First-principles data

1. lattice diffusion of Bi in fcc Cu: DFT-r2SCAN (remark: this method missed its lab check) activation energy including any defect formation 1.46 eV